Calculations on threefold vacancy beside Ta and La in polar HfO2 at Δμ(O) = −2 eV with HSE06 hybrid DFT yield a trap depth E_t for the first electron of 2.85 eV, a first-electron relaxation energy of 1.05 eV, a U (correlation energy) of 0.814 eV and a BE of 0.308 eV.